Computed values

Within HSE06, ZnAuAgSiS₄ [I-4] ((001) in-plane biaxial strain of +1%) is found to have a calculated E_gap of 1.9 eV.
Within r²SCAN, Nb4MoSi3C8 [P3m1] (+1.6% biaxial strain in the (0001) plane) is found to have a strain energy per atom of 7.104 meV/atom and a mean in-plane stress σ∥ (positive = tensile) of 5.711 GPa.
Within r²SCAN, Zn₅Be₂S₇ [R3m] is found to have a θD^el of 414.2 K.
Au₂BaSiS₃Se [P1] (P1 ordered phase, 40% dissimilar pairs) was studied in PBEsol, where its energy measured from that of the P1 ordering with an unlike-pair fraction of 50% equals -1.131 meV/atom.
Within HLE17, C₅H₁₃Cl₃N₂Zn [P2₁] is found to have an electron effective mass of 1.39 m_0.
SnPbTi₄ [P-6m2] (in the Ti₄GaSn lattice) was studied in PBEsol, where its calculated E_gap equals 0.0 eV.
Within LDA, ZrYSbO₆ [P-31c] (remark: doubtful: it includes the strain energy of another functional's geometry) is found to have a formation energy of -3.1 eV atom⁻¹.
CuCsF₆ [R-3] ((10-10) in-plane biaxial strain of +0.5%) was studied in PBEsol+DMFT, where its largest long-lived d-shell local moment in the paramagnetic state equals 0.000 μB and its max. d-shell μ_inst equals 1.107 μB.